Calculated properties

formula, space group, system, expt., functional, remark, result
TiMoAl6, C2/m, "neutral Mo-on-Al antisite (next to 8 Al, 1 Mo and 3 Ti), 24-atom cell", -, rev-vdW-DF2, -, D(E) averaged from about 0.4 eV below to about 0.4 eV above EF 0.452 states/eV per atom
monoclinic CHfNTi, Pm, "substitutional Cl impurity at the C site (site 3 of 4), 25% Cl-doped", -, TPSS, -, D(E) averaged from about 0.4 eV below to about 0.4 eV above EF 0.367 states/eV per atom
orthorhombic nickel iridium silicide NiIrSi2, Pmn21, -, -, DFT (LDA), -, D(E) averaged from about 0.4 eV below to about 0.4 eV above EF 0.213 states/eV per atom
L21 AlCo2V, -, "neutral missing Co atom, calculated in a cell of 32 atoms", -, r2SCAN+rVV10, -, D(E) averaged from about 0.4 eV below to about 0.4 eV above EF 0.432 states/eV per atom; net spin magnetic moment per cell 12.99 μ_B; maximum local spin moment 1.220 μ_B
hcp Ru, P63/mmc, -, -, DFT (r2SCAN), -, D(E) averaged from about 0.4 eV below to about 0.4 eV above EF 0.781 states/eV per atom
tetragonal CGe3, P-4m2, -, -, DFT (r2SCAN), -, D(E) averaged from about 0.4 eV below to about 0.4 eV above EF 0.095 states/eV per atom
rhombohedral vanadium niobium carbide VNbC2, R-3m, "neutral missing Nb atom, calculated in a cell of 28 atoms", -, DFT (PBE), -, D(E) averaged from about 0.4 eV below to about 0.4 eV above EF 0.401 states/eV per atom
rhombohedral Ag2CMg2O, R3m, biaxially strained by -0.8% in the ordered crystal's own (0001) plane, -, DFT (PBE), -, D(E) averaged from about 0.4 eV below to about 0.4 eV above EF 0.291 states/eV per atom
Ga2Al3, C2/m, "Zn substituting for Ga, 1 in 12", -, r2SCAN+D3(BJ)-ATM, doubtful, D(E) averaged from about 0.4 eV below to about 0.4 eV above EF 0.342 states/eV per atom
tetragonal CGeSi2, P-4m2, "neutral missing Ge atom, calculated in a cell of 32 atoms", -, DFT (PBEsol), -, D(E) averaged from about 0.4 eV below to about 0.4 eV above EF 0.151 states/eV per atom
NbS3SeW, -, "neutral missing Nb atom in a sheet, calculated in a cell of 36 atoms", -, GFN1-xTB (tight binding), -, D(E) averaged from about 0.4 eV below to about 0.4 eV above EF 0.559 states/eV per atom
trigonal MoReS3Se, P3m1, with -3% equibiaxial strain applied parallel to (0001), -, SCAN, -, D(E) averaged from about 0.4 eV below to about 0.4 eV above EF 0.260 states/eV per atom
cubic intermetallic ZrCo2, Fd-3m, "substitutional Ni impurity at the Co site, 1 of 16 replaced", -, DFT (PBEsol), -, D(E) averaged from about 0.4 eV below to about 0.4 eV above EF 1.212 states/eV per atom; spin polarization P close to the Fermi level -7.04 %; maximum local spin moment 0.176 μ_B
rhombohedral tantalum niobium vanadium carbide TaNb2VC3, R3m, -, -, DFT (r2SCAN), -, D(E) averaged from about 0.4 eV below to about 0.4 eV above EF 0.396 states/eV per atom
cubic intermetallic TaNb3, Fm-3m, -, -, DFT (PBEsol), -, D(E) averaged from about 0.4 eV below to about 0.4 eV above EF 1.333 states/eV per atom; maximum phonon frequency at Γ (simulation cell) 212.6 cm-1; ΔH_mix from the Im-3m end members Nb and Ta 1.014 meV per atom
aluminum antimonide AlSb, -, "substitutional Sn impurity at the Sb site in a sheet, 1 of 18 replaced", -, DFT (PBEsol), -, D(E) averaged from about 0.4 eV below to about 0.4 eV above EF 0.505 states/eV per atom
cubic C3GeSi4, P-43m, -, -, DFT (PBE), doubtful, D(E) averaged from about 0.4 eV below to about 0.4 eV above EF 0.118 states/eV per atom
PtNiSi2, Pmn21, "neutral Pt vacancy, 32-atom cell", -, DFT (PBE), -, D(E) averaged from about 0.4 eV below to about 0.4 eV above EF 0.292 states/eV per atom
TaNb4N5, Amm2, "C substituting for N (site 3 of 5), 20% C", -, LAK, -, D(E) averaged from about 0.4 eV below to about 0.4 eV above EF 0.327 states/eV per atom
orthorhombic Ba4GeIn2Mg2Si3, Fmm2, -, -, DFT (r2SCAN), -, D(E) averaged from about 0.4 eV below to about 0.4 eV above EF 0.424 states/eV per atom
cubic manganese selenide MnSe2, Pa-3, -, "MnSe2 (cubic, Pa-3): ordered moment = 5 μB (for Mn, 4.2 K)", DFT (PBEsol), -, D(E) averaged from about 0.4 eV below to about 0.4 eV above EF 0.743 states/eV per atom; spin polarization P close to the Fermi level -86.22 %; maximum local spin moment 1.166 μ_B
cubic strontium titanium iron oxide Sr2TiFeO6, Fm-3m, "substitutional Ca impurity at the Sr site, 1 of 8 replaced", -, rVV10+U, -, D(E) averaged from about 0.4 eV below to about 0.4 eV above EF 0.238 states/eV per atom; spin polarization P close to the Fermi level 56.11 %; net spin magnetic moment per cell 15.93 μ_B; maximum local spin moment 3.743 μ_B
trigonal intermetallic NbMo2, P-3m1, "neutral Nb-on-Mo antisite, calculated in a cell of 27 atoms", -, DFT (r2SCAN), -, D(E) averaged from about 0.4 eV below to about 0.4 eV above EF 0.545 states/eV per atom
B2 TiRu, Pm-3m, -, -, DFT (LDA), -, D(E) averaged from about 0.4 eV below to about 0.4 eV above EF 0.295 states/eV per atom